First-principles data

| crystal | space group | method | result |
|---|---|---|---|
| CrPuO4(OH)2 | P-1 | r²SCAN | convex hull distance ΔE$_{hull}$ 148 meV/atom; cohesive energy per atom 4.77 eV per atom; mass density 6.34 g cm⁻³; DFT+SOC formation energy -1.977 eV per atom |
| CeNiGa | P$\bar{6}$2m, no. 189 | r²SCAN | Drude plasma frequency 1.94 eV; RMS Fermi velocity 2.07 ×10⁵ m/s; ρλ 30.2 ×10⁻¹⁶ Ω m²; plasma frequency along the direction where it is lowest 1.53 eV; maximum plasma frequency 2.56 eV; ρλ product along the best axis 16.6 ×10⁻¹⁶ Ω m² |
| Ba$_8$Rh$_3$Ag | R$\bar{3}$m, no. 166 | r2SCAN+rVV10 | shear modulus of elasticity 6.1 GPa; tensile modulus 15.7 GPa; Poisson's coefficient ν 0.29; mass density 4.91 g cm⁻³; bulk modulus B 10.6 GPa; elastic anisotropy (universal index) 1.6 |
| ZnPd$_2$AuO$_6$ | Cmmm, no. 65 | r²SCAN | mass density 8.31 g cm⁻³ |
| MgSc$_2$HfO$_6$ | R3, no. 146 | r²SCAN | C$_{15}$ -6.0 GPa |
| Rb$_2$AgTaS$_4$ | Fddd, no. 70 | HSE | computed E$_g$ (direct) 3.50 eV; computed E$_g$^SOC 3.48 eV; computed smallest direct gap including spin–orbit coupling (SOC) 3.48 eV |
| YFe$_2$Co | R$\bar{3}$m, no. 166 | r²SCAN | E$_f$ -0.07 eV per atom |
| Cs6CdS4 | P63mc | r2SCAN+rVV10 | convex hull distance ΔE$_{hull}$ 0.0 meV/atom; cohesive energy per atom 2.94 eV per atom; mass density 4.18 g cm⁻³ |
| CsRbMoS$_4$ | P2$_1$/m, no. 11 | r2SCAN+rVV10 | band center ε_3p − E$_{VBM}$ of occupied S states -1.65 eV |
| KGeIO$_6$ | P312, no. 149 | r2SCAN shifted to the HSE06 gap | optical absorption edge at 1 μm⁻¹ (direct transitions only) 5.17 eV; computed onset energy in excess of the band gap E$_g$ 0.53 eV; optical absorption edge at 10 μm⁻¹ (direct transitions only) 5.49 eV; direct contribution to the absorption coefficient at 589 nm 0.00 per μm; limiting efficiency of a 0.5-micrometre-thick solar cell based on the direct absorption spectrum 0.0 % |
| ScCoNiB$_2$ | I$\bar{4}$m2, no. 119 | r²SCAN | main component V$_{zz}$ of the EFG tensor at B -0.18 ×10²¹ V/m²; asymmetry parameter of the electric field gradient at B 0.35; size of the B NMR quadrupolar coupling C$_Q$ 0.180 MHz; highest pure quadrupole resonance frequency of boron 0.092 MHz |
| MoPt$_2$Si$_3$ | Pmc2$_1$, no. 26 | r²SCAN | real part of the dielectric function at 633 nm 13; Im(ε) at 633 nm 18 |